According to r2SCAN+rVV10, the band of the antisymmetric deformation of CH3 bonded to Si (6 modes per cell) at the reacting site before the step O-SiMe3* + [AlMe2(OiPr)]2 → O-Al2Me3(OiPr)2* + SiMe4 (earlier: SiMe3(NMe2) binds at O-H and loses NMe2 as HNMe2) on α-cristobalite SiO2(101) surface with 4.9 single silanol groups per nm² (1.6 nm² cell) (remark: such values missed their lab check in r2SCAN+rVV10) has a lowest harmonic normal-mode frequency within the band of 1434 cm^-1, a maximum harmonic wavenumber among the band's modes of 1465 cm^-1, a harmonic IR band position for out-of-plane polarization of 1460 cm^-1 and an ω_harm (E ∥ surface) of 1449 cm^-1. According to RPBE, S diffusion along the coincidence interface of Cu(001) with TiN(001) (matched at 13:9 surface cells, rotated by 33.7°, TiN strained by 1.5% and 1.5%) (remark: the same calculation in r2SCAN missed its lab check; an idealized interface) has an activation energy for diffusion along [110] (including any defect formation energy) of 0.78 eV, an activation energy for diffusion along [-110] (including any defect formation energy) of 0.78 eV, a change in diffusion activation energy from bulk to boundary (direction of lowest activation energy) of -0.50 eV and an activation energy in the easiest direction minus the bulk value, plus the segregation energy of -1.76 eV. According to LAK on r2SCAN geometries, an In atom (with a share of the trapped electrons; neighbours O at 2.10, 2.10 and 2.10 Å; nearest metal In at 2.83 Å; 2.84 Å from the defect) at interstitial H (charge -1; as a hydroxyl; nearest metals In at 2.6 Å, Ga at 2.6 Å, In at 2.7 Å, Ga at 2.8 Å and In at 2.8 Å) in amorphous In-Ga-Zn oxide (In:Ga:Zn = 2:3:1) (remark: such values missed their lab check, which had only other elements; a learned potential made the glass; metals trap two of the electrons, and in HSE06 such forms are almost never as stable as charge +1; includes a lasting rearrangement of the glass) has a ¹¹⁵In quadrupolar coupling constant C_Q of -188 MHz and an electric field gradient asymmetry parameter of 0.76. According to r2SCAN with semicore states, an O atom (bonded to 2 In and 2 Ga at 1.89 to 2.28 Å) in amorphous In-Ga oxide (In:Ga = 1:1) (defect-free, quenched sample 8) (remark: such values missed their lab check; a learned potential made the glass) has a ¹⁷O NMR quadrupolar coupling parameter C_Q of -2.83 MHz. According to r2SCAN+rVV10, the band of the rock of CH3 bonded to Si (the highest in wavenumber of 3 such; 3 modes per cell) at the reacting site before the step Cl* + SiMe3* → SiMe3Cl (earlier: SiMe3Cl dissociates at its bond to Cl) on adsorbate-free Ir(111) (1.0 nm² cell) (remark: such values missed their lab check in r2SCAN+rVV10) has a harmonic vibrational frequency (intensity-weighted average) of 818 cm^-1 and a harmonic frequency with H replaced by D of 675 cm^-1. At the r2SCAN+rVV10 level, the reaction WF6 → WF5* + F* (dissociative adsorption) on adsorbate-free Au(111) (1.16 nm² cell) shows a d(W–F) at the TS (bond cleaved) of 3.17 Å and a lower bound on the imaginary mode frequency at the first-order saddle point of 76 cm^-1. According to r²SCAN, vacancy-assisted Sb migration in ZrN (space group #225) (on Zr's site, paired with a vacancy of Zr) has a Q_B(Sb, TS) from Bader charge analysis of 0.66 e, a Sb magnetic moment at the saddle point of 0 Bohr magnetons, a transition-state relaxation volume of 12.8 Å3, a shortest Sb-N interatomic distance at the saddle point of 2.19 Å and a shortest Sb-Zr interatomic distance at the saddle point of 2.74 Å. According to r2SCAN ΔSCF, a Si–Zr defect pair (Si_Al–Zr_Al) in sapphire (Al2O3) (charge 0, atom: Si with 3 O at 1.72 Å, part of the defect) (remark: such values missed their lab check; the frozen core may make Si's shifts 10 to 20% too large) has a Si 2p binding energy minus that of silicon substituting for aluminum in charge state +1 of -3.02 eV, an initial-state Si 2p binding-energy shift with respect to the Si_Al defect with charge +1 of -2.76 eV and a final-state contribution to the Si 2p core-level shift relative to Si on the Al site in charge state +1 of -0.26 eV. At the RPBE at r2SCAN's lattice level, a Pt–Li defect pair (Pt_Si–Li_i) in c-Si (charge 0, Cs but nearly C3v symmetry) (remark: the ground state's spin is unsure; may depend on the cell's size and k-points) shows a mean Li–Si distance (defect Li to 3 Si neighbours) of 2.453 Å. According to r2SCAN on HSE06 geometries, Cl on O's site next to Y on Zr's site in monoclinic ZrO2 (space group P21/c) (charge +1, spin 1/2, on the O site with 3 Zr at a mean 2.09 Å, about C1 symmetry, nucleus: Zr with 6 O at 2.04 to 2.23 Å and 1 Cl at 2.57 Å, 4.92 Å from the atom with the most spin) (remark: this charge is never the stable one) has a C_Q(⁹¹Zr) of -41.3 MHz and a local spin population from Voronoi analysis of 0.015 electrons. At the LAK ΔSCF on r2SCAN geometries level, the nearest metal to an H on metal at an O vacancy holding two H (charge 0) in amorphous multicomponent oxide with In, Ga and Zn cations in a mole ratio of 2:1:1 (remark: not checked against measurements; a learned potential made the glass; some sites include a lasting rearrangement of the glass) shows an In 3d chemical shift with respect to the average In 3d binding energy in the defect-free film, highest of 8 sites where that atom is indium of 0.64 eV, a 1-sigma scatter of the In 3d core-electron binding energy shift (ΔCEBE) across 8 sites where the atom concerned is indium of 0.22 eV, a ΔBE(In 3d) vs. the defect-free film's In mean, avg. of the 5 sites bonded to 4 O + 1 H of 0.29 eV and a ΔBE(In 3d) vs. the defect-free film's In mean, avg. of the 3 sites bonded to 5 O + 1 H of 0.08 eV. According to r2SCAN+rVV10 on r2SCAN geometries, a-SiOC with 9% C and no H, with a single Ag interstitial (mean over cells' lowest sites) (remark: not checked against measurements; the glass is a bond-switching model) has a (+/-) charge transition level above the VBM of 3.19 eV. According to r²SCAN, an O vacancy near the interface of amorphous Y2O3 on amorphous SiO2 (1.3 Å into the amorphous SiO2 from interface 1, at a site bonded to 2 Si + 1 Y) (remark: one site in one model; includes a wider rearrangement of the stack; not converged with the cell's size; the same calculation in HSE06 missed its lab check) has an effective correlation energy U (negative for negative-U behavior), charge state +1 of -0.87 eV. According to r²SCAN, Sr-Si co-doped h-BN-like AlN (12.5% Sr, 12.5% Si of cation sites), constrained to be planar (stress-free, one quasi-random Al36Sr6Si6N48 cell) (remark: not checked against measurements) has an energy difference from the wurtzite phase, E − E_wurtzite of 357.7 meV per formula unit. At the HSE06 level, an Y–N defect pair (Y_Al–N_i) in wurtzite AlN (space group #186) (charge +1, spin 1, about C1 symmetry, nucleus: Al with 5 N at 1.85 to 2.30 Å, 2.3 Å from the atom with the most spin) (remark: the isotropic part lacks core polarization) shows a smallest-magnitude principal value of the ²⁷Al hyperfine tensor of 2.07 MHz, an aluminum-27 A-tensor principal value ranked second by magnitude of 2.35 MHz and a ²⁷Al principal hyperfine constant A_ii (largest in magnitude) of 8.97 MHz. According to r²SCAN, a Ga atom (bonded to 5 O; 3.75 Å from the defect) at an O vacancy holding one H (charge -1; as H on metal; the missing O was bonded to 3 Ga; nearest metals Ga at 2.0 Å, Ga at 2.0 Å, Ga at 2.6 Å, Ga at 2.7 Å and Ga at 3.0 Å) in amorphous Ga2O3 (remark: such values missed their lab check; a learned potential made the glass; metals trap two of the electrons) has a ⁷¹Ga C_Q of 20.3 MHz and an electric field gradient asymmetry parameter of 0.85. According to optB88-vdW//rev-vdW-DF2, the reaction SiH3Br* → SiH3* + Br* on Mo(110) (remark: the same calculation in rev-vdW-DF2 missed its lab check; the path may rise further; it probably has a faster way to split; only an estimate, as no saddle converged) has a barrier height from the adsorbed reactant to the transition state of 0.07 eV and a TS energy vs. gas-phase reactant of -2.30 eV. According to rev-vdW-DF2, the reaction Al(CH3)3* → Al(CH3)2* + CH3* on Al-terminated RuAl(100) precovered with 1.9 chd per nm² (1.61 nm² cell, chd: 1,3-cyclohexadiene) (remark: this method missed its lab check on clean surfaces' barriers; the clean surface's cell may differ in width) has a change in transition-state energy from the clean surface, with both energies relative to the gas of -0.12 eV. According to B2GP-PLYP-D3(BJ)//ωB97X-D3(BJ), gaseous NbF4(OiPr) (name: tetrafluoro(isopropoxo)niobium) (remark: not checked against measurements; an electronic state is unsure) has a vertical IE of 12.01 eV and a vertical EA of 0.42 eV. According to HISS, an interstitial O atom close to the interface between SiO2 and Si(001) (model no. 2) (0.1 Å into the Si from interface 1, bonded to 2 Si at charge 0, Fermi level at the VBM of Si, against O2 molecules) (remark: one site in one model; not checked against measurements) has a defect formation energy in charge state 0 of -4.08 eV. At the r²SCAN level, an In atom (with a share of the trapped electrons; neighbours O at 2.13, 2.20, 2.24, 2.25 and 2.36 Å; nearest metal Ga at 2.97 Å; 2.1 Å from the defect) at an O vacancy with one H 2.4 Å away (charge -1; as H on metal; the missing O was bonded to 3 In and 1 Ga; the metals nearest to the vacant site are Ga at 1.4 Å, In at 1.9 Å, In at 2.1 Å, In at 2.5 Å and Ga at 3.4 Å) in InGaZnO4 in the amorphous phase (remark: such values missed their lab check, which had only other elements; a learned potential made the glass; it may ionize in a larger cell; metals trap two of the electrons, and in HSE06 such forms are almost never as stable as charge +1) shows a ¹¹⁵In quadrupolar coupling constant C_Q of 151 MHz and an electric field gradient asymmetry parameter of 0.67. At the HSE06 level, In on Hf's site next to Zr on Hf's site in monoclinic HfO2 (space group P21/c) (charge +1, spin 1, about C1 symmetry, nucleus: O with 1 Zr at 2.04 Å and 2 Hf at 2.08 to 2.16 Å, 2.67 Å from the atom with the most spin) shows a site-projected net spin of p character (PAW sphere) of 0.071 electrons. At the DD-PBE0 on HSE06 geometries level, a Hf–O defect pair (Hf_Y–O_i) in C-type Y2O3 (charge 0, spin 1/2, on the Y site with 6 O at a mean 2.28 Å, about C1 symmetry, nucleus: O with 4 Y at 2.23 to 2.32 Å, 2.82 Å from the atom with the most spin) (remark: this charge is never the stable one) shows an a_iso(¹⁷O) of -5.36 MHz, a uniaxial hyperfine constant b of the oxygen-17 nucleus (A∥ = a + 2b) of -4.34 MHz, a ¹⁷O quadrupole coupling constant of -0.74 MHz and a local spin population from Voronoi analysis of 0.024 electrons. According to LC-ωPBE-D3(BJ)/SMD//B3LYP-D4, the Ge(OH)F2-GeH3 + CH3COOOH reaction (aqueous Ge-Ge oxidation, cluster model of Ge) (3 further explicit waters, etchant at 1 mol/L, an alternative to the lowest path found, multistep oxidation) (remark: this method missed its lab check; ωB97M-V's barriers for Ge and SiGe are far above those from measured etch rates) has a maximum Gibbs energy rise from the reactants or any minimum to a later transition state at 25 °C of 123.0 kJ/mol. At the optB88-vdW//rev-vdW-DF2 level, SiH3N(CH3)2 adsorbed on Si-terminated NbSi2(10-12) with 13.7 × 10¹⁴ atoms/cm² of predeposited Si (1.53 nm² cell) (remark: the same calculation in rev-vdW-DF2 missed its lab check on clean surfaces; the surface itself rearranges; the layer has a lower arrangement that the search missed) shows an adsorption energy (negative values indicate binding) of -1.03 eV. At the GGA-PBEsol level, the band of the Si-P stretch of PH2 bonded to Si (mixed with the motion of the slab's own bonds; one mode per cell) at the reacting site after the step PH3(g) → PH2* + H* (at the two atoms of one dimer (bare Si and bare Si)) on adsorbate-free Si0.25Ge0.75(001)-2×1 (2.5 nm² cell) (remark: not checked against measurements; the product may have lower forms) shows an IR intensity per cell with the field normal to the surface of 2.7 km/mol. According to harmonic transition-state theory on optB88-vdW//rev-vdW-DF2, the reaction SiH2I2* → SiHI2* + H* on Si-terminated tetragonal WSi2(112) precovered with 9.6 CO per nm² (1.24 nm² cell) (remark: the same calculation in rev-vdW-DF2 missed its lab check on clean surfaces' barriers; the surface itself rearranges; the layer rearranges into a lower form than its reference; an adsorbed state may be short-lived; the layer has a lower arrangement that the search missed; counts from the reactant's rearranged layer; the search may have missed a lower arrangement of the layer; may include a further rebuilding of the surface; the layer is metastable; only an estimate, as no saddle converged) has a log10 of the forward rate constant in s⁻¹ at 200 °C of -10.3, a log10 of the forward rate constant in s⁻¹ at 300 °C of -6.3 and a log10 of the forward rate constant in s⁻¹ at 400 °C of -3.5. According to DD-PBE0, interstitial H in amorphous In-Sn oxide (In:Sn = 5:1) (mean over sites) (remark: a learned potential made the glass; not checked against measurements; in r2SCAN it would probably ionise first at most sites; a larger cell would probably lower r2SCAN's barrier at some sites) has a lowest barrier for a single H hop between metal atoms, charge state -1 of 0.83 eV. At the TASK on r2SCAN geometries level, MgZnO2 (Pmc21) with In on 12.5% of the Zn sites (2.6×10²¹ cm⁻³) (ordered alloy, periodic array of neutral dopants, at the undoped r2SCAN lattice, no spin-orbit coupling) (remark: the same calculation in HSE06 missed its lab check) shows a calculated bandgap shift upon doping, measured between the host-like band edges of -0.482 eV. According to HSE06 on r2SCAN geometries, an O atom (bonded to 2 Ga; 2.99 Å from the defect) at an O vacancy (charge +2; the missing O was bonded to 2 Ga and 1 Zn; nearest metals Ga at 2.1 Å, Ga at 2.4 Å, Ga at 2.8 Å, Ga at 3.0 Å and Zn at 3.2 Å) in amorphous multicomponent oxide with In, Ga and Zn cations in a mole ratio of 1:4:1 (remark: such values missed their lab check; a learned potential made the glass; the sign means little, as η is near 1) has a ¹⁷O NMR quadrupolar coupling parameter C_Q of 4.96 MHz. At the r²SCAN level, an O atom (neighbours Ga at 1.80 Å (which has 4 O), Ga at 1.89 Å (5 O), Zn at 1.99 Å (5 O); 2.7 Å from the defect) at interstitial H (charge -1; as H on metal; nearest metals Ga at 1.6 Å, Ga at 2.5 Å, Zn at 2.7 Å, Ga at 2.8 Å and Zn at 3.0 Å) in non-crystalline Ga-Zn oxide of metal composition Ga:Zn = 1:1 (remark: not checked against measurements; a learned potential made the glass; usually not the lowest form at this charge; includes a lasting rearrangement of the glass; without the cell's charged background, about 0.2 eV higher per unit of positive charge; with the core hole its sign may differ) shows an initial-state O 1s core-level binding energy shift relative to the O average in the defect-free film of -0.80 eV and an initial-state O 1s core-level binding energy shift relative to the same atom in the defect-free structure of -1.07 eV. According to optB88-vdW//rev-vdW-DF2, Si2H6* scission to SiH3SiH2* + H* on Si-terminated CoSi2 (111) precovered by 3.4 C5H4Et (EtCp) nm⁻² (1.49 nm² cell) (remark: the same calculation in rev-vdW-DF2 missed its lab check on clean surfaces' barriers; the layer has a lower arrangement that the search missed; the barrier may be too high, as the path starts above the reactants' lowest state; a lower path may have been missed) has a barrier height from the adsorbed reactant to the transition state of 2.58 eV and a TS energy vs. gas-phase reactant of 2.07 eV.